When a (010) thin film of MnIr5 (roughly 11 Å in thickness, outermost Ir sites occupied by Pt) is calculated with PBEsol, the work function is 5.38 eV.